DFT results

- B2 RhGa [Pm-3m], r2SCAN structure: HSE06 + Boltzmann transport with a constant mean free path (remark: the same calculation in r2SCAN missed its lab check; the mean Hall coefficient's sign depends on the scattering that is assumed) ordinary Hall coefficient R0 in the weak-field limit at 295 K (negative for electron-like carriers) -2.42 ×10⁻¹⁰ m³/C
- HgMg3 [P6_3/mmc], r²SCAN geometry: LAK + Boltzmann transport with a constant relaxation time (remark: the same calculation in r2SCAN missed its lab check on Hall coefficients for a constant mean free path; a component's sign depends on the scattering that is assumed) low-field ordinary Hall constant at 295 K for a field applied along the a direction (positive if hole-like) -4.63 ×10⁻¹⁰ m³/C, RH (ordinary, B → 0, B ∥ c, T = 295 K, negative if electron-like) 2.02 ×10⁻¹⁰ m³/C, direction-averaged ordinary low-field Hall coefficient RH at 295 K (negative for electrons) -2.41 ×10⁻¹⁰ m³/C
- Pd7Ga3 [C2/m], r2SCAN structure, axes b < c < a: r²SCAN + Boltzmann transport with a constant relaxation time (remark: this method missed its lab check on Hall coefficients for a constant mean free path; so anisotropic that a polycrystal's value can lie far from the mean) direction-averaged ordinary low-field Hall coefficient RH at 295 K (negative for electrons) 0.878 ×10⁻¹⁰ m³/C
- AgMgLa [P-62m], r²SCAN geometry: PBEsol + Boltzmann transport with a constant relaxation time (remark: the same calculation in r2SCAN missed its lab check on Hall coefficients for a constant mean free path) low-field ordinary Hall constant at 295 K for a field applied along the a direction (positive if hole-like) 0.222 ×10⁻¹⁰ m³/C, RH (ordinary, B → 0, B ∥ c, T = 295 K, negative if electron-like) 8.94 ×10⁻¹⁰ m³/C, direction-averaged ordinary low-field Hall coefficient RH at 295 K (negative for electrons) 3.13 ×10⁻¹⁰ m³/C
- Hf2Cd [I4/mmm]: PBEsol + Boltzmann transport with electron-phonon scattering (remark: the same calculation in r2SCAN missed its lab check on Hall coefficients for a constant mean free path) low-field ordinary Hall constant at 295 K for a field applied along the a direction (positive if hole-like) 15.8 ×10⁻¹⁰ m³/C, RH (ordinary, B → 0, B ∥ c, T = 295 K, negative if electron-like) 1.71 ×10⁻¹⁰ m³/C, direction-averaged ordinary low-field Hall coefficient RH at 295 K (negative for electrons) 11.1 ×10⁻¹⁰ m³/C, lattice-scattering-limited Hall mobility at 295 K based on averages over directions 34 cm²/Vs
- CrB-type SrGe [Cmcm], r2SCAN structure, axes c < a < b: PBEsol + Boltzmann transport with a constant mean free path (remark: the same calculation in r2SCAN missed its lab check; so anisotropic that a polycrystal's value can lie far from the mean) low-field ordinary Hall constant at 295 K for a field applied along the a direction (positive if hole-like) -15.0 ×10⁻¹⁰ m³/C, ordinary low-field Hall coefficient RH for B ∥ b at 295 K (negative for electrons) 4.53 ×10⁻¹⁰ m³/C, RH (ordinary, B → 0, B ∥ c, T = 295 K, negative if electron-like) -14.8 ×10⁻¹⁰ m³/C, direction-averaged ordinary low-field Hall coefficient RH at 295 K (negative for electrons) -8.42 ×10⁻¹⁰ m³/C
- TlHg3 [Pm-3m]: r²SCAN + Boltzmann transport with electron-phonon scattering (remark: this method missed its lab check on Hall coefficients for a constant mean free path; the phonons aren't converged) ordinary Hall coefficient R0 in the weak-field limit at 295 K (negative for electron-like carriers) -4.84 ×10⁻¹⁰ m³/C, phonon-limited Hall mobility μH at 295 K 15 cm²/Vs
- Pt2Al [Pnma], r2SCAN structure, axes b < a < c: r²SCAN + Boltzmann transport with a constant relaxation time (remark: this method missed its lab check on Hall coefficients for a constant mean free path; a component's sign depends on the scattering that is assumed) low-field ordinary Hall constant at 295 K for a field applied along the a direction (positive if hole-like) 3.21 ×10⁻¹⁰ m³/C, ordinary low-field Hall coefficient RH for B ∥ b at 295 K (negative for electrons) 1.16 ×10⁻¹⁰ m³/C, RH (ordinary, B → 0, B ∥ c, T = 295 K, negative if electron-like) 3.47 ×10⁻¹⁰ m³/C, direction-averaged ordinary low-field Hall coefficient RH at 295 K (negative for electrons) 2.61 ×10⁻¹⁰ m³/C
- MAX-phase GaTi2C, r²SCAN geometry: PBEsol + Boltzmann transport with a constant mean free path (remark: the same calculation in r2SCAN missed its lab check; the mean Hall coefficient's sign depends on the scattering that is assumed; so anisotropic that a polycrystal's value can lie far from the mean) low-field ordinary Hall constant at 295 K for a field applied along the a direction (positive if hole-like) 1.73 ×10⁻¹⁰ m³/C, RH (ordinary, B → 0, B ∥ c, T = 295 K, negative if electron-like) 2.43 ×10⁻¹⁰ m³/C, direction-averaged ordinary low-field Hall coefficient RH at 295 K (negative for electrons) 1.97 ×10⁻¹⁰ m³/C
- In4PdSr [Cmcm], r²SCAN geometry, a < c < b setting: r²SCAN + spin-orbit coupling + Boltzmann transport with a constant mean free path (remark: the same calculation in r2SCAN missed its lab check; a component's sign depends on the scattering that is assumed) low-field ordinary Hall constant at 295 K for a field applied along the a direction (positive if hole-like) 0.867 ×10⁻¹⁰ m³/C, ordinary low-field Hall coefficient RH for B ∥ b at 295 K (negative for electrons) 0.788 ×10⁻¹⁰ m³/C, RH (ordinary, B → 0, B ∥ c, T = 295 K, negative if electron-like) 1.57 ×10⁻¹⁰ m³/C, direction-averaged ordinary low-field Hall coefficient RH at 295 K (negative for electrons) 1.07 ×10⁻¹⁰ m³/C
- CsCl-type HgCa [Pm-3m], r²SCAN geometry: PBEsol + Boltzmann transport with a constant relaxation time (remark: the same calculation in r2SCAN missed its lab check on Hall coefficients for a constant mean free path; the mean Hall coefficient's sign depends on the scattering that is assumed) ordinary Hall coefficient R0 in the weak-field limit at 295 K (negative for electron-like carriers) -0.001 ×10⁻¹⁰ m³/C
- YNiAl4 [Cmcm], r2SCAN structure, axes a < c < b: r²SCAN + Boltzmann transport with a constant mean free path (remark: this method missed its lab check; so anisotropic that a polycrystal's value can lie far from the mean) low-field ordinary Hall constant at 295 K for a field applied along the a direction (positive if hole-like) 3.46 ×10⁻¹⁰ m³/C, ordinary low-field Hall coefficient RH for B ∥ b at 295 K (negative for electrons) 1.01 ×10⁻¹⁰ m³/C, RH (ordinary, B → 0, B ∥ c, T = 295 K, negative if electron-like) 1.99 ×10⁻¹⁰ m³/C, direction-averaged ordinary low-field Hall coefficient RH at 295 K (negative for electrons) 2.15 ×10⁻¹⁰ m³/C
- Rh2Si [Pnma], r2SCAN structure, axes b < a < c: PBEsol + Boltzmann transport with a constant mean free path (remark: the same calculation in r2SCAN missed its lab check) low-field ordinary Hall constant at 295 K for a field applied along the a direction (positive if hole-like) 0.241 ×10⁻¹⁰ m³/C, ordinary low-field Hall coefficient RH for B ∥ b at 295 K (negative for electrons) -2.10 ×10⁻¹⁰ m³/C, RH (ordinary, B → 0, B ∥ c, T = 295 K, negative if electron-like) -3.46 ×10⁻¹⁰ m³/C, direction-averaged ordinary low-field Hall coefficient RH at 295 K (negative for electrons) -1.77 ×10⁻¹⁰ m³/C
- Ni4CaB [P6/mmm], r²SCAN geometry: PBEsol + Boltzmann transport with a constant mean free path (remark: the same calculation in r2SCAN missed its lab check) low-field ordinary Hall constant at 295 K for a field applied along the a direction (positive if hole-like) -3.27 ×10⁻¹⁰ m³/C, RH (ordinary, B → 0, B ∥ c, T = 295 K, negative if electron-like) 3.20 ×10⁻¹⁰ m³/C, direction-averaged ordinary low-field Hall coefficient RH at 295 K (negative for electrons) -1.11 ×10⁻¹⁰ m³/C
- RhScGe [Pnma], relaxed using the r2SCAN functional, b the shortest axis and c the longest: LAK + Boltzmann transport with a constant relaxation time (remark: the same calculation in r2SCAN missed its lab check on Hall coefficients for a constant mean free path; the mean Hall coefficient's sign depends on the scattering that is assumed) low-field ordinary Hall constant at 295 K for a field applied along the a direction (positive if hole-like) 4.50 ×10⁻¹⁰ m³/C, ordinary low-field Hall coefficient RH for B ∥ b at 295 K (negative for electrons) 2.62 ×10⁻¹⁰ m³/C, RH (ordinary, B → 0, B ∥ c, T = 295 K, negative if electron-like) -3.48 ×10⁻¹⁰ m³/C, direction-averaged ordinary low-field Hall coefficient RH at 295 K (negative for electrons) 1.21 ×10⁻¹⁰ m³/C
- Au3In2 [P-3m1], r2SCAN structure: HSE06 + Boltzmann transport with a constant mean free path (remark: the same calculation in r2SCAN missed its lab check; the lattice has imaginary phonons at 295 K in one or more functionals) low-field ordinary Hall constant at 295 K for a field applied along the a direction (positive if hole-like) 0.860 ×10⁻¹⁰ m³/C, RH (ordinary, B → 0, B ∥ c, T = 295 K, negative if electron-like) 1.03 ×10⁻¹⁰ m³/C, direction-averaged ordinary low-field Hall coefficient RH at 295 K (negative for electrons) 0.916 ×10⁻¹⁰ m³/C